With ωB97M-V/SMD//B3LYP-D4, we obtain for the aqueous cleavage of the Si-Si bond of Si(SiH3)F2-SiH3 (a cluster model of silicon) by HF2⁻ (4 further explicit waters, etchant at 1 mol/L, associative path) (remark: this method missed its lab check; no saddle was found, so a constrained structure stands in for it) a TS1 electronic energy relative to the free reactants (Si-F bond forms) of -21.8 kJ mol⁻¹. Calculations on the aqueous cleavage of the Si-O bond of Si(OSiH3)2(OH)-OSiH3 (a cluster model of SiO2) by NH2O⁻ (3 further explicit waters, etchant at 1 mol/L, associative path) with ωB97M-V/SMD//B3LYP-D4 (remark: this method missed its lab check) yield an electronic energy of the first transition state (Si–O bond formation with 2 hydrogen transfers) with respect to the isolated reactants of -37.9 kJ mol⁻¹. With ωB97M-V/SMD//B3LYP-D4, we obtain for SiF3–OSiH3 + H3O⁺(aq) (Si–O acid hydrolysis, SiO2 cluster model) (no further explicit waters, etchant at 1 mol/L, associative path) (remark: this method missed its lab check; with so few waters the separated reactants lie too high, so the etchant seems too reactive) a ΔE_elec of TS1 (Si–O formation, H transfer) vs. separated reactants of 69.2 kJ mol⁻¹, an electronic energy of INT (adduct) relative to infinitely separated reactants of 21.4 kJ mol⁻¹, an electronic energy of TS2 (Si-O bond cleavage and H transfer) relative to the separated reactants of 70.8 kJ mol⁻¹ and a relative electronic energy of the product complex (separated reactants set to zero) of 19.6 kJ mol⁻¹.